DFT results

an optimally tuned hybrid (PBE-based) predicts that trigonal B3AsP2 in P3m1, No. 156 has a tuned share of exact exchange at short range of 26.9 % and a spread of the Wannier function that it's tuned on of 3.07 Å².

r2SCAN+rVV10 predicts that the (110) face of orthorhombic TlPSeS2 in Immm, No. 71 has a surface energy of 0.2 J/m2.

r²SCAN gives tetragonal VAl2LiN4 in I-42m, No. 121 a bulk modulus of 165 GPa.

r²SCAN predicts that orthorhombic GaNiTa in Cmcm, No. 63 has a density of 12.42 g/cm³, an energy above competing phases of 10 meV/atom, a cohesive energy of 5.54 eV/atom and a states at Fermi level of 0.58 per eV per atom.

r2SCAN+rVV10 gives monoclinic TlLiBr4 in P21/c, No. 14 a formation energy of -0.9 eV/atom.

r2SCAN+U, scaled to measurement gives rhombohedral magnesium hafnate (MgHfO3) in R3c, No. 161 an energy of Mn²⁺'s emission from r2SCAN+U of 1.77 eV.

r²SCAN predicts that the (123) face of orthorhombic Al8Mg3Sr3 in Immm, No. 71 has a work function of 3.6 eV.

r²SCAN gives rhombohedral Rh3NiSi4 in R3, No. 146 a volume of 12 Å³/atom.

r2SCANh gives monoclinic Sn7Al16HgO32 in Pm, No. 6 a calculated band gap of 2.5 eV.

HSE06 with spin-orbit coupling where it matters, at 300 K gives triclinic ordered Mg0.25Cd0.25Zn0.5BeTe2 in P1, No. 1 a density-of-states mass of the holes in HSE06 of 0.47 mₑ.

r²SCAN predicts that hexagonal Ca8Ba4H21F3 in P-62m, No. 189 has a formation energy of -1.0 eV/atom.

r²SCAN predicts that orthorhombic Ga2Ba3N4 in Pnna, No. 52 has a formation energy of -0.7 eV/atom.

r²SCAN gives cubic Al8GaAu3 in Pm-3m, No. 221 a bulk modulus of 108 GPa.

r²SCAN gives the (2-10) face of triclinic Nb38TaO40 in P1, No. 1 a surface energy of 1.7 J/m2.

r²SCAN gives triclinic Sn5Mg4La10O30 in P-1, No. 2 a formation energy of -2.9 eV/atom.

LDA gives orthorhombic PtSbAs in Pnma, No. 62 a volume of 21 Å³/atom.

r²SCAN gives tetragonal ZnTi2Sb3 in P-4m2, No. 115 a volume of 20 Å³/atom.

HSE06 gives orthorhombic ZnLaCsTe3 in Cmcm, No. 63 a calculated band gap of 2.3 eV. In experiments on ZnLaCsTe3 (Cmcm), the band gap is 2.12 eV (orthorhombic, approximate).

r²SCAN predicts that tetragonal Ir4Ho3Sr2Ge10 in P4/mbm, No. 127 has a density of 9.56 g/cm³, an energy above competing phases of 12 meV/atom and a states at Fermi level of 0.41 per eV per atom.

vdW-DF-cx gives orthorhombic silicon monosulfide (SiS) in Cmcm, No. 63 a volume of 22 Å³/atom.

r²SCAN gives WRe2Pt2C2 in P63/mmc a formation energy of -0.1 eV/atom.

PBEsol gives orthorhombic Ru3As2P in Pnma, No. 62 a formation energy of -0.4 eV/atom.

r²SCAN gives the (001) face of monoclinic Cd2Pd5Mn in C2/m, No. 12 (remark: on (001), with the saddle 0.16 eV below the gas) a barrier to splitting gaseous H2S in r2SCAN of 0.00 eV.

r2SCAN+rVV10 predicts that the (100) face of rock-salt strontium telluride has a surface energy of 0.4 J/m2.